InGa3AsBi3 [No. 38], +1% biaxial strain in the (001) plane / r²SCAN / lowest optical-branch frequency at the BZ center (negative for an imaginary mode): 31.23 cm⁻¹
WMoSe4 [Cm] / GFN1-xTB (tight binding) (remark: doubtful: it relaxed to a cell whose proportions differ from the given one's by over 8%) / lowest optical-branch frequency at the BZ center (negative for an imaginary mode): 87.88 cm⁻¹
RbNaZn2Sb2 [No. 164] / PBEsol / lowest optical-branch frequency at the BZ center (negative for an imaginary mode): 39.45 cm⁻¹
Cu2SnO2 [C2/c], on the lattice of Cu2PbO2 / r²SCAN / lowest optical-branch frequency at the BZ center (negative for an imaginary mode): 26.91 cm⁻¹
TiGeO4 [No. 18] / PBEsol / lowest optical-branch frequency at the BZ center (negative for an imaginary mode): 161.5 cm⁻¹ / average lattice thermal conductivity at 300 K: 9.091 W/m·K / mean phonon thermal conductivity κ_ph at 300 K, excluding phonon-isotope scattering: 9.186 W/m·K
La4N2S3 [No. 15], +3% uniaxial strain along [010] / PBEsol / lowest optical-branch frequency at the BZ center (negative for an imaginary mode): 73.43 cm⁻¹ / average ε_∞: 7.269 / long-wavelength index of refraction (isotropic average): 2.696
Sn3Ge8C [No. 156] / GFN1-xTB (tight binding) / lowest optical-branch frequency at the BZ center (negative for an imaginary mode): -129.7 cm⁻¹
In3GaSe3S [R3m] / r²SCAN+D3(BJ) / lowest optical-branch frequency at the BZ center (negative for an imaginary mode): 17.90 cm⁻¹
NiIn2 [No. 140] / r²SCAN / lowest optical-branch frequency at the BZ center (negative for an imaginary mode): 65.81 cm⁻¹
Zr2S [No. 194], +0.75% uniaxial strain along [0001] / LDA / lowest optical-branch frequency at the BZ center (negative for an imaginary mode): 76.20 cm⁻¹
ScY4N5 [I4/m] / PBEsol (remark: doubtful: two programs disagree under PBEsol) / lowest optical-branch frequency at the BZ center (negative for an imaginary mode): -91.65 cm⁻¹
CO2 [No. 136], at 6 GPa / HSE06+D3 / lowest optical-branch frequency at the BZ center (negative for an imaginary mode): 148.8 cm⁻¹